Calculated properties

rev-vdW-DF2 run on loss of one H atom from adsorbed CH3CHCH2 to the Ru(10-11) surface, leaving CH3CHCH* and H* (remark: this method missed its lab check) finished: forward activation barrier from the adsorbed reactant = 0.32 eV, E_a,app (from the gas-phase reactant) = -1.31 eV
RPBE//rev-vdW-DF2 run on loss of one H atom from adsorbed Mo(C2H5)F4 to the Mo(110) surface, leaving Mo(C2H4)F4* and H* finished: forward activation barrier from the adsorbed reactant = 0.60 eV
RPBE//rev-vdW-DF2 run on loss of one Cl atom from adsorbed SiCl2 to the Rh(211) surface, leaving SiCl* and Cl* finished: forward activation barrier from the adsorbed reactant = 0.02 eV, E_a,app (from the gas-phase reactant) = -2.79 eV